Y₅Ru₄In in P4/mmm, no. 123 was studied in r²SCAN, where its mean Bader charge (Y) equals 1.50 e, its mean Bader charge (Ru) equals -1.62 e and its mean Bader charge (In) equals -1.02 e.
Ca₂Pd₂Zn₃ in C2/m, no. 12 was studied in r²SCAN, where its mean Bader charge (Ca) equals 1.36 e, its mean Bader charge (Pd) equals -1.14 e and its mean Bader charge (Zn) equals -0.15 e.
Ca₃Mg₇Pd₄ in C2/m, no. 12 was studied in r²SCAN, where its mean Bader charge (Ca) equals 1.35 e, its mean Bader charge (Mg) equals 1.21 e and its mean Bader charge (Pd) equals -3.13 e.
Within r2SCAN+rVV10, Ba6AsTe2I3 in C2/m is found to have a mean Bader charge (Ba) of 1.29 e, a mean Bader charge (As) of -1.97 e, a mean Bader charge (Te) of -1.51 e and a mean Bader charge (I) of -0.92 e.
Within r²SCAN, Th₃B₂C₃ in P2/m, no. 10 is found to have a mean Bader charge (Th) of 2.06 e, a mean Bader charge (B) of 0.24 e and a mean Bader charge (C) of -2.22 e.
Na2HP3O9 in P-1 was studied in r²SCAN, where its mean Bader charge (Na) equals 0.90 e, its mean Bader charge (H) equals 0.69 e, its mean Bader charge (P) equals 3.86 e and its mean Bader charge (O) equals -1.56 e.
Within r2SCAN+rVV10, Ba₂PdCuSb₂ in P-6m2, no. 187 is found to have a mean Bader charge (Ba) of 1.31 e, a mean Bader charge (Pd) of -0.74 e, a mean Bader charge (Cu) of -0.22 e and a mean Bader charge (Sb) of -0.83 e.
Within r²SCAN, Li6Pt2Cu in R-3m is found to have a mean Bader charge (Li) of 0.85 e, a mean Bader charge (Pt) of -2.08 e and a mean Bader charge (Cu) of -0.92 e.